Computed values

Formula & Symmetry & Case & Theory & Result \\
\hline
HfMoO4 & P21/c & (001) surface & r2SCAN+rVV10 & work function φ 4.79 eV \\
La2O2Te & I4/mmm, #139 & - & G₀W₀@r2SCAN & computed G0W0 band gap 3.33 eV \\
Bi4SrTe7 & P-3m1, #164 & - & optB86b-vdW & calculated density 7.15 g cm⁻³; energy relative to competing phases 20 meV/atom \\
N2O14S3 & Cc, #9 & (100) surface & r2SCAN+rVV10 & surface energy σ 0.13 J m⁻² \\